DFT results

| formula | symmetry | system | functional | result |
|---|---|---|---|---|
| Hg2Zn3SSe4 | R3m | - | Stillinger-Weber (force field) | frequency of the lowest Γ-point optical mode (negative values denote imaginary frequencies) 33.26 cm-1 |
| C16H10CdN4O2 | P-1 | - | rVV10 | frequency of the lowest Γ-point optical mode (negative values denote imaginary frequencies) 20.72 cm-1 |
| IrTeF | P3m1 | - | PET-MAD-S 1.6+D3(BJ) (machine-learned potential) | frequency of the lowest Γ-point optical mode (negative values denote imaginary frequencies) 132.7 cm-1 |
| FeNi9Zn2 | P4/mmm | - | PET-OMat-S (machine-learned potential) | frequency of the lowest Γ-point optical mode (negative values denote imaginary frequencies) 101.7 cm-1 |
| SnGePb4 | P3m1 | - | PET-OMAD-S (machine-learned potential) | frequency of the lowest Γ-point optical mode (negative values denote imaginary frequencies) 12.93 cm-1 |
| TlAlPo2 | I4/mcm | - | DFT-PBEsol | frequency of the lowest Γ-point optical mode (negative values denote imaginary frequencies) 24.35 cm-1; photon energy at which the absorption coefficient reaches 10 μm⁻¹ 1.411 eV; optical reflectance for 589 nm light 49.81 %; refractive index n (λ = 589 nm) 5.100; k (589 nm) 1.854; refractive index n (λ = 193 nm) 0.876 |
| Cs2Li2ZrSe4 | C222 | - | DFT-PBEsol | frequency of the lowest Γ-point optical mode (negative values denote imaginary frequencies) 27.35 cm-1 |
| B5N3PAs | Imm2 | - | PET-MAD-S 1.6 (machine-learned potential) | frequency of the lowest Γ-point optical mode (negative values denote imaginary frequencies) 184.0 cm-1 |
| ZnCu2Ag | P4/mmm | - | PET-OMat-S (machine-learned potential) | frequency of the lowest Γ-point optical mode (negative values denote imaginary frequencies) 108.5 cm-1 |
| CsMg2Ca2As3 | Pmmm | - | PET-MAD-S 1.6 (machine-learned potential) | frequency of the lowest Γ-point optical mode (negative values denote imaginary frequencies) 23.65 cm-1 |
| Pb2HgS2Te | Cm | - | DFT-PBEsol | frequency of the lowest Γ-point optical mode (negative values denote imaginary frequencies) 30.43 cm-1 |
| Pt5Cu | Cmmm | - | SevenNet-l3i5 (machine-learned potential) | frequency of the lowest Γ-point optical mode (negative values denote imaginary frequencies) 93.69 cm-1 |
| Co6BPb2 | P-62m | - | PET-OMat-S (machine-learned potential) | frequency of the lowest Γ-point optical mode (negative values denote imaginary frequencies) 61.47 cm-1 |
| TiCr2Ag9 | P4/mmm | - | MACE-MPA-0 (machine-learned potential) | frequency of the lowest Γ-point optical mode (negative values denote imaginary frequencies) 53.71 cm-1 |
| Fe8Co | I4/mmm | - | EAM (force field) | frequency of the lowest Γ-point optical mode (negative values denote imaginary frequencies) 99.67 cm-1 |
| TiFe2Sn | P4/mmm | - | DFT-r2SCAN | frequency of the lowest Γ-point optical mode (negative values denote imaginary frequencies) 157.1 cm-1 |
| SrMg2NiF8 | P2/m | - | DFT-PBEsol | frequency of the lowest Γ-point optical mode (negative values denote imaginary frequencies) 37.41 cm-1 |
| Cd3ZnS2Te2 | R3m | - | DFT-PBEsol | frequency of the lowest Γ-point optical mode (negative values denote imaginary frequencies) 23.68 cm-1 |
| TaVB4 | Pmma | - | DFT-HSE06 | frequency of the lowest Γ-point optical mode (negative values denote imaginary frequencies) 128.4 cm-1 |
| SrAg4Sn | F-43m | - | PET-OMAD-S (machine-learned potential) | frequency of the lowest Γ-point optical mode (negative values denote imaginary frequencies) 39.96 cm-1 |
| C4H8N2OS | P21/c | at 4 GPa | PET-OMAD-S+D3(BJ) (machine-learned potential) | frequency of the lowest Γ-point optical mode (negative values denote imaginary frequencies) 66.51 cm-1 |
| Hf2BiAs | R-3m | - | DFT-HSE06 | frequency of the lowest Γ-point optical mode (negative values denote imaginary frequencies) 90.30 cm-1 |
| Sr2LuO3F | P4/nmm | - | SevenNet-0+D3(BJ) (machine-learned potential) | frequency of the lowest Γ-point optical mode (negative values denote imaginary frequencies) -86.87 cm-1 |
| Ba2Au2AsSb | P-6m2 | - | MACE-MPA-0 (machine-learned potential) | frequency of the lowest Γ-point optical mode (negative values denote imaginary frequencies) 47.95 cm-1 |